HgUO2(TeO3)2 (C2/m, No. 12)
functional: r2SCAN+rVV10 shifted to the HSE06 gap
onset of direct absorption at 1 per μm: 4.39 eV
computed onset above band gap: 0.53 eV
onset of direct absorption at 10 per μm: 4.80 eV
direct absorption at 589 nm: 0.00 per μm
efficiency of an ideal solar cell 0.5 μm thick by direct absorption: 0.0 %

Sr2DySbO6 (P21/c)
functional: r2SCAN shifted to the HSE06 gap
remark: 4f levels left out
onset of direct absorption at 1 per μm: 6.10 eV
computed onset above band gap: 0.39 eV
onset of direct absorption at 10 per μm: 6.49 eV
direct absorption at 589 nm: 0.00 per μm
efficiency of an ideal solar cell 0.5 μm thick by direct absorption: 0.0 %

CsAl3(Se2O5)3(SeO3)2 (P-62c, No. 190)
functional: r2SCAN shifted to the HSE06 gap
onset of direct absorption at 1 per μm: 5.12 eV
computed onset above band gap: 0.14 eV
onset of direct absorption at 10 per μm: 5.24 eV
direct absorption at 589 nm: 0.00 per μm
efficiency of an ideal solar cell 0.5 μm thick by direct absorption: 0.0 %

SrCo(AsO4)(OH) (P212121, No. 19)
functional: r2SCAN+U shifted to the HSE06 gap
onset of direct absorption at 1 per μm: 4.54 eV
computed onset above band gap: 0.43 eV
onset of direct absorption at 10 per μm: 5.60 eV
direct absorption at 589 nm: 0.00 per μm
efficiency of an ideal solar cell 0.5 μm thick by direct absorption: 0.0 %

KMgVCl6 (C2/c, No. 15)
functional: r2SCAN+U+rVV10 shifted to the HSE06 gap
onset of direct absorption at 1 per μm: 3.09 eV
computed onset above band gap: 0.09 eV
onset of direct absorption at 10 per μm: 4.62 eV
direct absorption at 589 nm: 0.00 per μm
efficiency of an ideal solar cell 0.5 μm thick by direct absorption: 1.4 %

Cs3BiO4 (Imm2, No. 44)
functional: r2SCAN+rVV10 shifted to the HSE06 gap
onset of direct absorption at 1 per μm: 3.70 eV
computed onset above band gap: 0.06 eV
onset of direct absorption at 10 per μm: 4.03 eV
direct absorption at 589 nm: 0.00 per μm
efficiency of an ideal solar cell 0.5 μm thick by direct absorption: 0.6 %

Na2CeNpBr8 (P-1, No. 2)
functional: r2SCAN+U shifted to the HSE06 gap
onset of direct absorption at 1 per μm: 3.57 eV
computed onset above band gap: 0.21 eV
onset of direct absorption at 10 per μm: 5.43 eV
direct absorption at 589 nm: 0.00 per μm
efficiency of an ideal solar cell 0.5 μm thick by direct absorption: 1.0 %

AlTaVO6 (P42nm, No. 102)
functional: r2SCAN+U shifted to the HSE06 gap
onset of direct absorption at 1 per μm: 3.24 eV
computed onset above band gap: 0.12 eV
onset of direct absorption at 10 per μm: 4.27 eV
direct absorption at 589 nm: 0.00 per μm
efficiency of an ideal solar cell 0.5 μm thick by direct absorption: 1.9 %

Ce2Br5Cl (Pm, No. 6)
functional: r2SCAN+U shifted to the HSE06 gap
onset of direct absorption at 1 per μm: 4.43 eV
computed onset above band gap: 0.05 eV
onset of direct absorption at 10 per μm: 5.96 eV
direct absorption at 589 nm: 0.00 per μm
efficiency of an ideal solar cell 0.5 μm thick by direct absorption: 0.0 %

Fr5PuO6 (C2/m, No. 12)
functional: r2SCAN+rVV10 shifted to the HSE06 gap
onset of direct absorption at 1 per μm: 3.47 eV
computed onset above band gap: 0.12 eV
onset of direct absorption at 10 per μm: 3.62 eV
direct absorption at 589 nm: 0.00 per μm
efficiency of an ideal solar cell 0.5 μm thick by direct absorption: 1.4 %

LaY15O24 (C2)
functional: r2SCAN shifted to the HSE06 gap
onset of direct absorption at 1 per μm: 5.62 eV
computed onset above band gap: 0.10 eV
onset of direct absorption at 10 per μm: 6.36 eV
direct absorption at 589 nm: 0.00 per μm
efficiency of an ideal solar cell 0.5 μm thick by direct absorption: 0.0 %

geikielite (magnesium metatitanate) (R-3, No. 148)
functional: r2SCAN shifted to the HSE06 gap
onset of direct absorption at 1 per μm: 5.36 eV
computed onset above band gap: 0.05 eV
onset of direct absorption at 10 per μm: 5.46 eV
direct absorption at 589 nm: 0.00 per μm
efficiency of an ideal solar cell 0.5 μm thick by direct absorption: 0.0 %